First-principles data

Calculations on an H atom (neighbours Zn at 1.60 Å (which has 2 O), In at 2.01 Å (5 O); nearest O at 2.81 and 2.82 Å) at an O vacancy holding one H (charge 0; as H on metal; the missing O was bonded to 2 In, 1 Ga and 1 Zn; nearest metals Zn at 1.6 Å, In at 2.1 Å, In at 2.7 Å, Ga at 3.2 Å and Zn at 3.5 Å) in low-density amorphous InGaZnO$_4$ (5.53 g/cm³) with r2SCAN (remark: not checked against measurements; a learned potential made the glass; this form is never the stable one in HSE06) yield a ¹H Fermi contact hyperfine coupling of 205 MHz, a principal ¹H hyperfine coupling constant of least magnitude of 200 MHz, a ¹H A-tensor principal value (middle by absolute value) of 202 MHz and a ¹H hyperfine coupling tensor principal component (largest in magnitude) of 214 MHz. Calculations on an H atom (neighbours Ga at 1.69 Å (which has 4 O), Ga at 1.72 Å (3 O); nearest O at 2.54 and 2.59 Å) at an O vacancy holding one H (charge 0; as H on metal; the missing O was bonded to 3 Ga; nearest metals Ga at 1.6 Å, Ga at 2.0 Å, Ga at 2.1 Å, Ga at 3.3 Å and Ga at 3.4 Å) in am-Ga$_2$O$_3$ with LAK on r²SCAN geometries (remark: not checked against measurements; a learned potential made the glass; this form is never the stable one in HSE06) yield a ¹H Fermi contact hyperfine coupling of 97 MHz, a principal ¹H hyperfine coupling constant of least magnitude of 84.0 MHz, a ¹H A-tensor principal value (middle by absolute value) of 87.0 MHz and a ¹H hyperfine coupling tensor principal component (largest in magnitude) of 120 MHz.